{"compound": "IrPTe", "space_group": "Pca21", "method": "GGA-PBEsol", "effective mass of electrons [m₀]": 0.55}
{"compound": "MgB2SeS3", "space_group": "Cm", "method": "r2SCAN+D3(BJ)-ATM", "effective mass of electrons [m₀]": 0.59}